Simulation summary

Formula  Symmetry  Method  Result  measured
LiBC2O6  No. 20  DFT-r2SCAN  crystal density 2.16 g/cm^3; formation energy ΔEcp relative to the most competing phases 22 meV per atom; E_coh per atom 5.85 eV atom⁻¹  -
Os2NaP2  No. 139  DFT-r2SCAN  crystal density 9.89 g/cm^3; E_coh per atom 5.23 eV atom⁻¹; Fermi-level density of states 0.50 per eV per atom  -
ZnBe2As2  No. 164  DFT-r2SCAN  crystal density 5.08 g/cm^3; formation energy ΔEcp relative to the most competing phases 79 meV per atom; Fermi-level density of states 0.11 per eV per atom  -
CoTlO2  No. 155  DFT-r2SCAN  crystal density 7.92 g/cm^3; formation energy ΔEcp relative to the most competing phases 110 meV per atom; E_coh per atom 4.10 eV atom⁻¹  -
Pt3Zr3Sb4  No. 220  r2SCAN+rVV10  crystal density 10.72 g/cm^3; formation energy ΔEcp relative to the most competing phases 37 meV per atom; E_coh per atom 5.66 eV atom⁻¹  -
CaO (quicklime)  No. 216  DFT-r2SCAN  crystal density 2.63 g/cm^3; E_coh per atom 5.43 eV atom⁻¹  CaO (Fm-3m): cohesive energy 1062.1 kJ/mol (atomization enthalpy from thermochemical formation enthalpies); CaO (cubic, Fm-3m): density 3300 kg/m³ (293 K)
FeSb (iron monoantimonide)  No. 63  DFT-r2SCAN  crystal density 7.99 g/cm^3; formation energy ΔEcp relative to the most competing phases 90 meV per atom; E_coh per atom 3.52 eV atom⁻¹; Fermi-level density of states 0.51 per eV per atom  FeSb (hexagonal, P63/mmc): density 8.05 g/cm³ (X-ray diffraction)
LiAlSiO4  Pc  DFT-PBE  crystal density 2.50 g/cm^3; formation energy ΔEcp relative to the most competing phases 24 meV per atom; E_coh per atom 5.93 eV atom⁻¹  LiAlSiO4 (α-eucryptite): density 2.67 g/cm³
Cs3P7  No. 146  r2SCAN+rVV10  crystal density 2.96 g/cm^3; formation energy ΔEcp relative to the most competing phases 71 meV per atom; E_coh per atom 3.20 eV atom⁻¹  -
YWO3N  Cc  r2SCAN+rVV10  crystal density 7.49 g/cm^3; formation energy ΔEcp relative to the most competing phases 57 meV per atom; E_coh per atom 6.95 eV atom⁻¹  -
Rb2TiF6 (rubidium hexafluorotitanate)  No. 164  r2SCAN+rVV10  crystal density 3.97 g/cm^3; formation energy ΔEcp relative to the most competing phases -62 meV per atom; E_coh per atom 4.91 eV atom⁻¹  density 3.6 g/cm³
LaNiGeH  Cc  DFT-r2SCAN  crystal density 6.90 g/cm^3; formation energy ΔEcp relative to the most competing phases 64 meV per atom; E_coh per atom 4.38 eV atom⁻¹; Fermi-level density of states 0.69 per eV per atom  -